Simulation summary

According to r2SCAN+rVV10, a freestanding (111)-oriented HfO₂ thin film 4 cation layers thick, cut from the ferroelectric orthorhombic Pca2_1 phase (polar axis [001], coverage of 4 H₂O per 45 Å² on each face, with 1 H⁺ per 45 Å² shifted from the positive face to the negative face) (remark: not checked against measurements; some molecules are loosely bound and turn easily; sensitive to the arrangement of H; the k-mesh can miss a band edge) has an ionisation energy (polarization's positive face) of 6.16 eV and an ionisation energy (polarization's negative face) of 5.22 eV.
According to r2SCAN+rVV10, a free-standing (001) film of 6 cation layers cut from polar orthorhombic (Pca21) ZrO2 (polar axis c, 1×2 cell, with 3 × (F⁻ added on the positive face and O replaced by F on the negative face) per 53 Å² cell) (remark: the same calculation in HSE06 missed its lab check; the k-mesh can miss a band edge) has an ionisation energy (from the bulk band edge, polarization's positive face) of 7.52 eV and an ionisation energy (from the bulk band edge, polarization's negative face) of 7.83 eV.
At the HSE06 on r2SCAN+rVV10 geometries level, a free-standing (110) slab of tetragonal (P42/nmc) Hf₀.₅Zr₀.₅O₂ with 6 cation layers (indexed using lattice parameters 3.6, 3.6 and 5.2 Å, alternating planes of hafnium and zirconium, uptake of 1 HF per 26 Å² cell on each face) (remark: not checked against measurements; it may have no barrier to the lower form; sensitive to the arrangement of H; only metastable; the k-mesh can miss a band edge) shows an ionisation energy (mean of both faces) of 8.50 eV, an electron affinity (mean of both faces) of 3.08 eV and a calculated band gap (counting any surface states) of 5.4 eV.